Simulation summary

SiCl₄ adsorbate on Rh(111)
functional: rev-vdW-DF2
ΔZPE_ads: 0.01 eV
total net Bader charge summed over the adsorbate atoms: 0.01 e
adsorption-induced work function change at a coverage of one adsorbate per 1.01 nm²: -0.71 eV
highest adsorbate normal-mode frequency (harmonic approximation): 593 cm^-1

SiFI3 adsorbed on Si-terminated IrSi(011) (axes b < a < c)
functional: rev-vdW-DF2
remark: some starts fell apart, so it may be short-lived
ΔZPE_ads: 0.01 eV
total net Bader charge summed over the adsorbate atoms: 0.10 e
adsorption-induced work function change at a coverage of one adsorbate per 1.57 nm²: -0.25 eV
highest adsorbate normal-mode frequency (harmonic approximation): 850 cm^-1

AlH₃(N(CH₃)₃) adsorption on Al/Ir-terminated IrAl(110)
functional: rev-vdW-DF2
ΔZPE_ads: 0.04 eV
total net Bader charge summed over the adsorbate atoms: 0.89 e
adsorption-induced work function change at a coverage of one adsorbate per 1.02 nm²: -1.77 eV
highest adsorbate normal-mode frequency (harmonic approximation): 3045 cm^-1

Hacac adsorbed on Ni/Si-terminated NiSi(111), Hacac: acetylacetone (enol)
functional: rev-vdW-DF2
ΔZPE_ads: 0.01 eV
total net Bader charge summed over the adsorbate atoms: -2.51 e
adsorption-induced work function change at a coverage of one adsorbate per 1.16 nm²: -0.48 eV
highest adsorbate normal-mode frequency (harmonic approximation): 3629 cm^-1

AlBr2Cl adsorbed on Al-terminated Al3Ta(110)
functional: rev-vdW-DF2
ΔZPE_ads: 0.01 eV
total net Bader charge summed over the adsorbate atoms: -1.02 e
adsorption-induced work function change at a coverage of one adsorbate per 1.4 nm²: 0.39 eV
highest adsorbate normal-mode frequency (harmonic approximation): 331 cm^-1

adsorbed N₂ on Si–Ti-terminated C54-TiSi₂(131) (lattice constants ordered a < b < c)
functional: rev-vdW-DF2
ΔZPE_ads: 0.06 eV
total net Bader charge summed over the adsorbate atoms: -0.85 e
adsorption-induced work function change at a coverage of one adsorbate per 1.11 nm²: 0.32 eV
highest adsorbate normal-mode frequency (harmonic approximation): 1653 cm^-1

cyclic fragment cyclo[C(CH₃)(SiI₃)CHCHCHCH] on the Si-terminated PtSi(011) slab (cell axes b < a < c)
functional: rev-vdW-DF2
ΔZPE_ads: 0.01 eV
total net Bader charge summed over the adsorbate atoms: -1.04 e
adsorption-induced work function change at a coverage of one adsorbate per 1.58 nm²: -0.25 eV
highest adsorbate normal-mode frequency (harmonic approximation): 3111 cm^-1

MoO2(acac)2 adsorbed on Mo(110), acac: acetylacetonate
functional: rev-vdW-DF2
remark: some starts fell apart, so it may be short-lived
ΔZPE_ads: -0.06 eV
total net Bader charge summed over the adsorbate atoms: -2.44 e
adsorption-induced work function change at a coverage of one adsorbate per 1.75 nm²: -0.94 eV
highest adsorbate normal-mode frequency (harmonic approximation): 3110 cm^-1

CH3Cl adsorbed on Si-terminated tetragonal WSi2(112)
functional: rev-vdW-DF2
ΔZPE_ads: 0.02 eV
total net Bader charge summed over the adsorbate atoms: 0.03 e
adsorption-induced work function change at a coverage of one adsorbate per 1.24 nm²: -0.44 eV
highest adsorbate normal-mode frequency (harmonic approximation): 3087 cm^-1

Ru(dmbd)(CO)3 adsorbed on Al-terminated RuAl(100), dmbd: 2,3-dimethylbutadiene
functional: rev-vdW-DF2
ΔZPE_ads: -0.02 eV
total net Bader charge summed over the adsorbate atoms: -2.03 e
adsorption-induced work function change at a coverage of one adsorbate per 1.61 nm²: -0.06 eV
highest adsorbate normal-mode frequency (harmonic approximation): 3108 cm^-1

AlCpCl2 adsorbed on Al/Ni-terminated NiAl(110)
functional: rev-vdW-DF2
ΔZPE_ads: -0.02 eV
total net Bader charge summed over the adsorbate atoms: -0.25 e
adsorption-induced work function change at a coverage of one adsorbate per 0.94 nm²: -0.17 eV
highest adsorbate normal-mode frequency (harmonic approximation): 3134 cm^-1

CH₃NH₂ on the Ru/Si-terminated CsCl-type RuSi(110) surface
functional: rev-vdW-DF2
ΔZPE_ads: 0.09 eV
total net Bader charge summed over the adsorbate atoms: 0.13 e
adsorption-induced work function change at a coverage of one adsorbate per 0.97 nm²: -1.02 eV
highest adsorbate normal-mode frequency (harmonic approximation): 3393 cm^-1